First-principles data

Compound & Symmetry & System & Theory & Fluorine–nitrogen bond distance in the defect center [Å] & Beryllium–fluorine bond distance in the defect center [Å] \\
\hline
wurtzite GaN & P63mc & Be on Ga's site next to interstitial F, charge 0, C1 symmetry & PBEsol at r²SCAN's lattice & 1.541 & 1.625 \\